Fe2CoAg intermetallic (space group Pmmm), (110)-oriented surface, 8.6 Å thick / PBEsol / average DOS within approximately ±0.2 eV of the Fermi level 1.069 states/eV per atom / near-EF spin polarization -71.25 % / largest single-site spin moment (m_max) 2.795 Bohr magnetons
yttrium thallium germanide YTlGe (space group Cmcm), (010)-oriented surface, 20.7 Å thick / PBEsol (remark: doubtful) / average DOS within approximately ±0.2 eV of the Fermi level 0.499 states/eV per atom
titanium tantalum carbide TiTaC2 (space group R-3m) / PBEsol / average DOS within approximately ±0.2 eV of the Fermi level 0.295 states/eV per atom / Fermi-surface average of vF 6.807 10⁵ m/s
HfVO4, (010) film, about 13 Å thick ({110} on the underlying tetragonal axes), with Se for the outermost O / r2SCAN / average DOS within approximately ±0.2 eV of the Fermi level 0.264 states/eV per atom / near-EF spin polarization 89.25 % / largest single-site spin moment (m_max) 1.114 Bohr magnetons
Hf2SSeTe2 (space group Cm), sheet, 2 layers / r²SCAN+rVV10 (remark: doubtful) / average DOS within approximately ±0.2 eV of the Fermi level 0.115 states/eV per atom
C40 tantalum disilicide (0001) surface, 8.7 Å thick / LDA / average DOS within approximately ±0.2 eV of the Fermi level 0.740 states/eV per atom
titanium tantalum silicide TiTaSi4 (space group F222) / PBE / average DOS within approximately ±0.2 eV of the Fermi level 0.264 states/eV per atom
tantalum iridium silicide TaIrSi (space group Pnma), (010)-oriented surface, 7.6 Å thick / rev-vdW-DF2 / average DOS within approximately ±0.2 eV of the Fermi level 0.691 states/eV per atom
WMo2 intermetallic (space group Fmmm), (010)-oriented surface, 11.2 Å thick / PBE / average DOS within approximately ±0.2 eV of the Fermi level 0.777 states/eV per atom
InGaSbBi (space group R3m), (11-20) surface, 6.8 Å film / LDA / average DOS within approximately ±0.2 eV of the Fermi level 0.109 states/eV per atom
rhenium cobalt phosphide ReCoP (space group Pnma), (010)-oriented surface, 7.5 Å thick / PBEsol / average DOS within approximately ±0.2 eV of the Fermi level 0.898 states/eV per atom
Ta2Co (space group I4/mcm), (101) surface, 7.7 Å film / PBE / average DOS within approximately ±0.2 eV of the Fermi level 1.147 states/eV per atom
platinum digermanide (001) surface (space group Pnnm), 5.8 Å thick / PBEsol (remark: doubtful) / average DOS within approximately ±0.2 eV of the Fermi level 0.442 states/eV per atom
TiNb2CN2 (010) surface (space group Imm2), 8.7 Å thick / PBE / average DOS within approximately ±0.2 eV of the Fermi level 0.447 states/eV per atom
lanthanum aluminum germanide (space group I4_1md) / PBE (remark: doubtful) / average DOS within approximately ±0.2 eV of the Fermi level 0.232 states/eV per atom
titanium gallium antimonide TiGaSb (space group Fdd2), (100)-oriented surface, 5.3 Å thick / PBE / average DOS within approximately ±0.2 eV of the Fermi level 0.834 states/eV per atom